Calculated properties

wurtzite-type AlN with scandium substituted on 25% of the cation sites, uniform switching path through layered-hexagonal, (0001) film, ε$_{biax}$ = -3%, one quasirandom Al$_{36}$Sc$_{12}$N$_{48}$ cell by DFT (LDA) (remark: the same calculation in r2SCAN+rVV10 missed its lab check; real films switch at far lower fields) -> E$_c$,int from the path's maximum slope, forward direction 38.8 MV/cm, intrinsic coercive field from the maximum slope of the switching path, backward 38.7 MV/cm